Computed values

## ZrN (space group Fm-3m), in shear on (110) along [1-10], other stresses relaxed
r2SCAN results
shear modulus (at small strain): 209 GPa

## cubic magnesium aluminate (MgAl$_{2}$O$_{4}$) (space group #227), spinel lattice, [11$\bar{2}$] shear in the (111) plane, with all other stresses relaxed
r2SCAN results
shear modulus (at small strain): 78 GPa

## tetragonal diplatinum silicide (Pt$_{2}$Si) (space group #139), fully relaxed (010)[100] shear deformation
r2SCAN results
shear modulus (at small strain): 174 GPa

## Ni3Al (space group Pm-3m), L12 structure, in shear on (111) along [11-2], other stresses relaxed
PBEsol results
shear modulus (at small strain): 67 GPa

## cubic rhodium aluminide (RhAl) (space group #221), fully relaxed (110)[001] shear deformation
r2SCAN results
shear modulus (at small strain): 123 GPa

## cubic scandium nitride (ScN) (space group #225), fully relaxed (001)[110] shear deformation
r2SCAN results
shear modulus (at small strain): 180 GPa

## SiO2 (space group P41212), α-cristobalite structure, in shear on (001) along [010], other stresses relaxed
r2SCAN results
shear modulus (at small strain): 76 GPa

## Os (space group P63/mmc), in shear on (0001) along [2-1-10], other stresses relaxed
r2SCAN results
shear modulus (at small strain): 277 GPa